compound & symmetry & theory & result \\
\hline
Sr$_{2}$FeAlO$_{5}$ & Cmc2$_{1}$ & r2SCAN+U & avg. Bader charge (Sr) 1.59 e; avg. Bader charge (Fe) 1.81 e; avg. Bader charge (Al) 2.55 e; avg. Bader charge (O) -1.51 e \\
CaPdP$_{2}$O$_{7}$ & Imma & HSE06 & calculated lowest direct bandgap 2.39 eV; calculated electronic band gap E$_{g}$ with SOC included 2.37 eV \\
Y4FeGa12 & Im-3m & r²SCAN & Y 4d electron count per atom (filled states) 2.4; band center ε_4d − E$_{F}$ of occupied Y states -2.74 eV; Fe 3d electron count per atom (filled states) 6.8; band center ε_3d − E$_{F}$ of occupied Fe states -2.70 eV; Ga 4s electron count per atom (filled states) 1.1; band center ε_4s − E$_{F}$ of occupied Ga states -6.37 eV \\
MgBi$_{2}$ & Cmcm & r2SCAN+rVV10 & unscreened Drude plasma energy 5.97 eV; minimum principal-axis bare plasma energy ħω_p,min 3.76 eV; lowest plasmon energy ħω_pl 14.59 eV; plasmonic FOM (−Re ε/Im ε) at 633 nm 0.39; α$_{s}$ (opaque sample) 34 %; daylight transmittance of a 10 nm film 26 % \\
Sr$_{2}$AgTe$_{3}$ & Cmcm & r2SCAN+rVV10 & average imaginary part of the interband relative permittivity (800–2500 nm) 9.2 \\
CuGeF$_{6}$ & P$\bar{1}$ & r²SCAN & average electron effective mass 26.00 m₀ \\
Sr2IrCuN & P4/mmm & r²SCAN & atomic volume 22 Å³ per atom \\
Mg$_{3}$AsN & R$\bar{3}$c & r²SCAN & hole effective mass in the ab plane 0.69 m₀; hole eff. mass (c direction) 0.46 m₀ \\
ScCr3O9 & Cc & r2SCAN+U & average Bader volume of Sc 8.5 Å^3; average Bader volume of Cr 8.0 Å^3; average Bader volume of O 17.9 Å^3 \\
Ca$_{2}$NiPt$_{3}$Sb$_{4}$ & P$\bar{4}$m2 & r²SCAN & Ni 3d electron count per atom (filled states) 9.0; band center ε_3d − E$_{F}$ of occupied Ni states -1.48 eV; Pt 5d electron count per atom (filled states) 9.2; band center ε_5d − E$_{F}$ of occupied Pt states -3.76 eV; Sb 5s electron count per atom (filled states) 1.7; band center ε_5s − E$_{F}$ of occupied Sb states -9.98 eV \\
TbIrGe2 & Immm & r²SCAN & formation enthalpy -0.9 eV/atom \\
NaCSO$_{3}$Cl$_{3}$·H$_{2}$O & P2$_{1}$/c & r2SCAN+rVV10 & average electron effective mass 5.90 m₀ \\